Relaxed structures from a DFT study of N on O's site near the interface of amorphous Al2O3 on amorphous InGaZnO4

They can include metastable forms and reference structures, such as a clean host or a free molecule. Learned potentials proposed many of the starting structures, and made any amorphous part.

A periodic cell (Al104Ga40In40NO315Zn40, charge +3, net moment 2 μB), relaxed in HSE06:
540
Lattice="11 11 0 -11 11 0 0 0 25.6374" pbc="T T T"
O 7.533 9.558 0.131
O 0.383 20.948 0.181
Ga -2.669 3.719 0.263
O -3.429 9.314 0.279
O 0.28 9.949 0.278
In 2.597 14.896 0.449
In 2.595 3.95 0.468
Zn 6.71 11.238 0.54
O 5.746 7.205 0.608
O -5.279 7.111 0.682
Zn 3.549 11.519 0.69
Zn -7.508 11.565 0.696
In 9.418 9.447 0.818
Zn -4.423 10.788 0.849
O -1.991 5.298 1.029
In 3.633 7.53 1.05
Ga -5.289 16.32 1.03
In -0.017 6.107 1.106
In -7.381 7.476 1.099
O 1.416 7.677 1.08
In -1.54 9.033 1.059
O -5.18 14.117 1.062
Ga 5.665 16.21 1.076
O 1.442 18.757 1.124
O 3.866 5.402 1.232
O 5.775 14.184 1.17
O -1.819 15.296 1.225
In 0.122 17.145 1.167
O 3.809 16.358 1.295
Zn -0.237 14.061 1.511
O -1.901 2.648 1.562
Zn 0.001 2.865 1.633
O 3.358 9.711 1.553
O -7.563 9.822 1.598
O -0.128 12.153 1.632
O -7.927 13.221 1.634
O 2.904 13.187 1.624
O 0.444 0.922 1.708
Zn 1.5 9.554 1.817
Zn -9.461 9.679 1.831
O 5.505 11.312 2.08
O 0.936 4.46 2.175
O 0.828 15.509 2.257
O -2.377 18.594 2.361
O -1.261 7.466 2.493
Ga -4.972 13.124 2.547
O 8.986 10.425 2.606
O -5.076 11.241 2.584
Ga 5.815 13.033 2.556
O -2.173 10.36 2.652
O -4.592 5.468 2.848
O -4.536 16.347 2.787
N -1.301 18.186 2.757
Zn -2.482 5.705 2.897
Zn -2.834 15.28 2.951
O -6.659 7.695 3.1
O 4.481 7.659 3.078
Ga -0.651 11.288 3.145
Ga 10.509 11.281 3.153
O -3.295 13.321 3.192
O 0.456 9.731 3.443
In 4.397 9.88 3.402
Ga -8.048 13.033 3.439
Ga 2.857 13.011 3.436
Zn -2.159 2.762 3.478
In -6.701 9.827 3.541
O 0.556 20.688 3.543
O 1.205 6.736 3.702
O 7.199 12.828 3.73
O 1.281 17.764 3.717
O -6.237 13.623 3.831
Ga 1.403 4.868 3.94
Ga -0.16 7.94 3.903
O 4.628 13.597 3.884
O 2.938 11.302 4.023
Zn 5.044 15.591 4.033
Zn -5.963 15.709 3.973
Ga 1.423 15.882 3.981
In -4.869 7.224 4.149
O -8.024 11.345 4.106
Ga 0.003 18.969 4.127
O -1.729 4.455 4.238
In -3.544 10.684 4.187
Zn 3.04 7.108 4.279
In 6.212 7.38 4.286
O 6.224 9.453 4.276
O -0.858 1.497 4.431
O 1.744 2.996 4.379
In 7.665 10.899 4.429
O 1.666 13.99 4.385
Zn 3.076 18.077 4.529
O 3.261 5.159 4.556
O -4.985 9.285 4.625
O -1.728 15.137 4.58
O 3.263 16.122 4.591
O -0.796 12.175 4.724
O -3.016 6.882 4.956
Zn 1.696 10.145 4.976
Zn -2.476 13.322 4.985
O 3.109 8.843 5.103
Zn -9.23 10.164 5.084
O -3.03 18.028 5.233
O -7.825 8.847 5.282
O 6.216 15.058 5.524
O -4.775 15.186 5.505
Zn 0.06 2.858 5.614
Ga 5.643 13.298 5.562
Ga -5.445 13.474 5.578
Zn 0.033 13.982 5.616
O -0.355 8.14 5.681
O -4.156 12.176 5.671
O 0.806 4.885 5.801
O 0.835 15.9 5.835
In -2.767 4.959 5.925
O -2.459 10.152 5.936
O 8.968 10.179 5.862
O -0.232 19.108 5.872
O -5.828 6.686 5.979
O 5.133 6.837 6.085
O 6.618 11.864 6.061
In -2.721 16.147 6.053
In 2.717 4.049 6.352
In 2.73 14.968 6.359
O -6.974 13.267 6.534
Zn 0.298 6.534 6.648
In -2.289 8.158 6.632
O 4.043 13.241 6.567
O 0.997 10.651 6.746
In -6.323 8.482 6.787
O -9.969 10.7 6.785
In -2.206 19.287 6.809
In 3.983 8.303 6.932
In -1.02 11.393 6.889
O -1.542 13.464 6.887
Zn 0.323 17.444 6.855
O -1.293 2.524 7.129
Zn 2.691 11.871 7.136
Zn -8.407 11.983 7.148
O 1.409 2.587 7.176
In 9.977 11.425 7.166
O 1.344 13.543 7.185
O -1.582 6.241 7.318
O -6.39 10.515 7.253
O 4.216 10.368 7.371
Zn 5.621 16.337 7.405
Zn -5.363 16.448 7.428
In -4.31 10.871 7.509
O -1.539 17.295 7.478
O 1.834 7.593 7.555
O -4.088 8.714 7.708
O 1.749 18.475 7.654
O -3.574 4.447 7.782
In 6.398 10.833 7.832
O -3.577 15.496 7.846
Ga 0.972 20.116 7.832
O 4.005 4.457 7.919
O 7.048 8.822 7.895
Ga 0.917 9.176 7.893
O 3.963 15.441 7.964
O -0.816 8.881 8.439
O -2.51 11.376 8.437
O 8.383 11.4 8.543
O -4.906 12.871 8.499
In -2.916 13.606 8.538
Ga -6.589 13.701 8.499
O -0.766 19.987 8.509
In 8.034 13.581 8.554
Ga 4.343 13.695 8.556
O 6.023 12.911 8.654
In 0.212 3.071 8.822
O -6.688 8.333 8.875
In 0.325 14.071 8.905
Zn -2.472 5.559 8.99
O -7.657 12.155 9.014
O 4.218 8.282 9.054
Ga -6.981 10.233 9.069
O 3.269 12.171 9.084
Zn -2.442 16.551 9.086
O -8.874 9.742 9.219
Ga 3.871 10.166 9.248
O -0.072 0.999 9.307
O -5.07 6.091 9.292
O 5.911 6.097 9.338
O -0.059 12.037 9.292
O 1.974 9.716 9.363
Zn 2.293 7.498 9.548
Zn 2.429 18.495 9.456
O -1.564 3.864 9.643
O -1.488 14.824 9.61
In 6.308 8.132 9.711
In -4.685 8.152 9.68
O 5.616 10.43 9.939
O 1.661 3.906 10.005
O -5.326 10.383 9.981
Zn -9.345 11.43 9.996
Ga -0.987 7.947 10.065
Zn 1.624 11.503 10.052
O 1.711 14.961 10.073
Ga -0.958 18.974 10.1
O -2.675 7.122 10.184
O -2.644 18.115 10.249
O -6.478 14.389 10.323
Ga 4.726 5.253 10.435
O 0.493 6.927 10.372
In -1.596 11.23 10.444
O 4.511 14.411 10.394
Ga 4.748 16.27 10.412
O 0.512 17.967 10.434
In 9.364 11.253 10.514
Zn -4.939 12.317 10.492
Zn 6.004 12.403 10.594
O -3.035 12.77 10.618
O 7.932 12.79 10.702
O 3.216 6.371 10.798
O 3.267 17.41 10.766
Ga 2.857 2.989 11.148
Ga 2.866 14.04 11.245
O -1.227 9.373 11.265
O -1.236 20.393 11.309
In 1.229 5.342 11.617
O -8.906 12.385 11.571
O 2.115 12.424 11.636
In -1.853 3.104 11.718
In -1.843 14.038 11.738
In 1.202 16.395 11.656
O -7.596 9.302 11.847
O 3.405 9.334 11.837
Zn -3.486 6.395 11.984
Ga -6.771 7.494 12.017
Ga 4.221 7.49 12.011
O -5.072 8.417 11.974
O 5.913 8.436 11.982
Zn -3.459 17.373 12.005
O -5.56 5.903 12.069
O 5.425 5.904 12.083
Zn -5.95 10.316 12.195
O -5.769 12.232 12.219
O -0.04 3.718 12.28
Zn 5.033 10.328 12.322
O 5.184 12.241 12.299
O -0.044 14.709 12.297
O -0.886 12.026 12.377
O -0.907 1.052 12.458
O 2.857 4.185 12.508
O -2.902 4.672 12.475
O -2.902 15.631 12.461
O 2.812 15.249 12.59
Ga 0.897 1.24 12.944
Ga 0.882 12.232 12.962
Ga -1.188 8.945 13.076
Ga -1.192 19.928 13.102
O -2.692 7.814 13.236
Ga -8.711 9.097 13.306
Ga 2.291 9.114 13.313
O -2.702 18.793 13.262
O 0.541 8.278 13.417
O 0.537 19.273 13.444
Zn 4.353 4.828 13.467
O 3.237 7.359 13.528
Zn 4.353 15.887 13.474
O 3.241 18.321 13.53
O 0.65 5.609 13.657
Ga -5.028 12.985 13.672
Ga 5.949 13.03 13.724
O -3.154 13.179 13.74
O 0.563 16.62 13.679
Ga -4.316 8.472 13.797
Ga 6.679 8.459 13.811
O -9.508 10.743 13.841
O 7.814 13.208 13.781
O 1.498 10.748 13.864
O -5.109 14.784 14.035
O 5.882 14.83 14.05
Al 0.066 4.008 14.082
Al -3.267 4.101 14.098
O -4.732 10.221 14.055
O 6.243 10.208 14.077
Al 0.032 15.004 14.103
Al -3.276 15.084 14.096
O 0.852 2.42 14.309
O 0.752 13.377 14.354
O -1.472 10.023 14.543
O 9.504 10.001 14.559
Al 0.656 6.99 14.651
Al 0.63 17.993 14.681
O -1.573 3.847 14.848
In -1.707 12.116 14.845
In 9.279 12.098 14.801
O -1.604 14.822 14.88
O -3.551 5.604 15.076
O -7.938 9.229 15.096
O 3.073 9.241 15.107
O -3.564 16.597 15.074
O -5.269 7.623 15.232
O 5.719 7.621 15.247
O 4.116 5.696 15.34
Al -7.381 7.51 15.333
Al 3.621 7.517 15.335
O -5.658 12.456 15.37
O 5.323 12.463 15.404
O 4.116 16.698 15.369
O -0.81 7.261 15.578
Al -9.114 10.44 15.587
Al 1.901 10.447 15.618
O -0.825 18.265 15.619
Al -4.818 10.93 15.665
Al 6.168 10.936 15.686
O 3.057 3.384 15.778
O 1.964 6.776 15.77
O 3.038 14.383 15.794
O 1.957 17.77 15.769
Al -5.187 5.715 15.856
Al -5.196 16.723 15.86
Al 1.384 2.5 16.047
O 0.673 4.244 16.026
Al -1.181 9.005 15.999
O 0.651 15.245 16.029
Al -1.202 20.008 16.03
Al 2.446 5.038 16.065
Al -2.362 6.513 16.062
Al 1.361 13.505 16.078
Al 2.437 16.039 16.07
Al -2.383 17.515 16.074
O -3.18 11.323 16.236
O 7.814 11.315 16.229
O -2.814 8.282 16.339
O 8.161 8.282 16.348
O -8.792 11.976 16.282
O 2.204 11.992 16.303
O 0.437 9.685 16.374
Al -6.407 13.768 16.38
Al 4.575 13.776 16.416
O 0.433 20.679 16.363
O -0.505 1.874 16.458
O -0.522 12.884 16.53
Al -1.2 3.579 16.662
Al -1.218 14.592 16.7
O -5.472 9.761 16.799
O 5.508 9.763 16.809
O -5.28 15.124 16.796
O 5.724 15.12 16.8
Al -4.486 8.233 16.932
Al 6.493 8.241 16.948
O -2.067 5.157 17.198
O 8.065 13.818 17.232
O -2.079 16.168 17.219
O -7.05 7.673 17.275
O 3.952 7.67 17.29
O -2.953 13.828 17.259
O -4.339 6.411 17.374
O -4.344 17.408 17.388
Al -3.723 4.333 17.617
Al -3.735 15.351 17.631
O -8.289 10.16 17.71
O 2.704 10.176 17.715
O 2.513 5.195 17.836
Al -6.825 9.316 17.831
Al 4.16 9.319 17.848
Al -3.119 12.168 17.787
Al 7.883 12.163 17.78
O 2.484 16.208 17.838
O -6.739 12.919 17.881
O 4.262 12.944 17.926
O 1.523 2.568 18.032
O 1.506 13.586 18.047
Al 0.966 9.592 18.09
Al -8.393 12.031 18.111
Al 2.608 12.056 18.141
Al 0.966 20.577 18.068
Al 2.713 6.868 18.31
Al 2.718 17.876 18.299
O -0.677 3.518 18.481
O -0.702 14.534 18.532
Al -0.125 1.789 18.629
Al 1.151 4.297 18.627
O 1.367 7.95 18.554
O -0.806 9.1 18.59
Al -0.138 12.8 18.645
O 1.356 18.939 18.55
O -0.815 20.096 18.581
O -4.256 8.502 18.714
O 6.735 8.517 18.724
O -4.534 11.541 18.656
O 6.47 11.547 18.655
Al 1.156 15.3 18.665
O -10.147 11.2 18.826
O 0.836 11.221 18.839
O -1.709 11.834 18.785
O 9.311 11.822 18.755
O 0.128 5.747 18.893
O 0.123 16.733 19.001
Al -3.784 6.788 19.143
Al -1.537 5.055 19.201
Al -3.796 17.817 19.157
O -3.526 4.748 19.324
O -2.05 6.836 19.328
Al -0.301 7.442 19.276
Al -1.552 16.061 19.267
Al -0.306 18.448 19.3
Al -5.935 12.493 19.412
O -3.552 15.738 19.351
O -2.062 17.837 19.352
Al 5.092 12.518 19.465
O -6.443 9.349 19.62
O 4.538 9.357 19.631
Al -1.522 10.311 19.653
Al 9.474 10.312 19.655
Al -4.62 9.966 19.777
Al 6.368 9.987 19.801
O 3.461 6.732 19.921
O -7.65 11.857 19.863
O 3.318 11.893 19.881
O 3.496 17.741 19.89
O 1.89 4.235 20.322
O 5.943 6.411 20.349
O 1.962 15.21 20.304
O 0.451 1.911 20.433
O -5.024 6.395 20.358
O -5.104 13.822 20.392
O 5.99 13.807 20.424
O -3.012 10.153 20.503
O 7.988 10.182 20.509
O 0.441 12.939 20.463
Al -6.149 7.758 20.705
Al 4.834 7.786 20.721
Al -10.043 11.197 20.708
Al 0.948 11.216 20.728
Al -4.91 15.649 20.738
O 2.025 9.76 20.832
Al 6.172 15.622 20.768
O -1.216 4.699 20.93
O -8.947 9.758 20.863
Al -7.257 10.433 20.929
Al 3.709 10.47 20.932
O -5.424 11.345 20.892
O 5.549 11.366 20.891
Al 2.947 5.476 21.035
O 0.103 7.466 21.007
O -1.306 15.748 21.042
Al 2.987 16.478 21.004
O 0.098 18.505 21.02
O -0.583 10.389 21.094
O -0.57 21.384 21.093
Al 1.312 2.993 21.444
O -4.814 8.782 21.46
O 6.198 8.798 21.457
Al 1.36 14.007 21.456
O 4.367 4.57 21.637
O 4.403 15.589 21.623
Al -4.519 12.694 21.685
Al 0.074 5.761 21.791
Al 1.661 8.163 21.75
Al 6.606 12.677 21.78
Al 0.102 16.805 21.845
Al 1.661 19.165 21.762
O -7.36 8.251 21.988
O 3.596 8.259 21.973
O 1.833 6.272 22.135
Al -3.371 9.511 22.094
Al 7.601 9.625 22.134
O 1.89 17.32 22.083
O -2.832 13.168 22.157
O 8.283 13.318 22.221
Al -2.29 14.925 22.23
O -3.783 4.822 22.279
O -3.878 15.769 22.26
Al -2.105 4.146 22.362
O -8.289 13.422 22.439
O -10.006 11.465 22.54
O 2.718 13.424 22.482
O 0.463 3.95 22.615
O 0.981 11.452 22.552
O 0.581 15.062 22.581
O 3.807 10.911 22.742
O -7.118 10.89 22.751
O -1.923 8.979 22.945
Al -0.375 10.186 22.852
Al -6.859 14.335 22.885
Al 4.15 14.365 22.875
Al -0.382 21.245 22.87
O 9.077 9.12 23.029
O 7.008 11.125 22.991
O -1.156 5.876 23.11
O -3.915 10.989 23.105
O -5.437 13.264 23.106
O 5.629 13.425 23.084
O 0.784 8.837 23.27
Al -8.511 11.841 23.261
Al 2.438 11.859 23.336
O -0.794 17.129 23.314
O 0.76 19.845 23.302
O 5.069 6.51 23.536
O -5.916 6.439 23.64
Al -6.839 7.874 23.61
Al 4.153 7.954 23.595
Al 5.33 10.849 23.639
Al -4.397 16.812 23.618
Al -4.396 5.685 23.692
Al -5.636 10.746 23.707
Al -2.617 12.203 23.688
Al -1.681 7.398 23.754
Al 8.665 12.678 23.849
Al -1.617 18.528 23.817
O -1.745 14.807 23.931
O -1.11 11.393 24.124
O -3.35 18.178 24.129
O -1.678 3.495 24.177
O -3.372 7.07 24.181
O 5.381 9.153 24.198
O 9.987 11.509 24.226
Al 0.018 15.122 24.209
Al 0.101 3.935 24.3
O -5.602 9.066 24.254
O -6.939 14.394 24.65
O 4.066 14.505 24.639
O 2.859 8.071 24.747
O 2.875 19.033 24.775
O -8.805 11.578 24.93
Al 1.074 8.398 25
O 2.054 11.665 25.011
O -3.466 13.013 25.035
Al -5.356 13.486 25.01
Al 5.708 13.663 24.977
Al 1.116 19.419 25.014
O -4.308 4.543 25.088
Al 6.578 8.228 25.127
O 5.101 11.849 25.092
O -4.306 15.751 25.07
O 1.032 5.121 25.187
O -0.704 7.669 25.21
Al -4.435 8.074 25.162
O 7.47 12.935 25.156
O 0.283 13.65 25.233
O 0.6 2.589 25.331
O -5.752 11.67 25.262
O 1.05 16.122 25.255
Ga -2.8 14.719 25.443
O -0.803 18.723 25.43
Al 0.491 0.786 25.462
Al 0.298 11.821 25.457
